PBEsol run on ZrNb2WN4 (space group P3m1) finished: mean density of states in a window of roughly ±0.4 eV centred on EF = 0.317 states/eV per atom
r2SCAN run on intermetallic TiCoPtCu (space group Pmmm), cadmium-for-copper substitution, 1 of 8 replaced finished: mean density of states in a window of roughly ±0.4 eV centred on EF = 0.515 states/eV per atom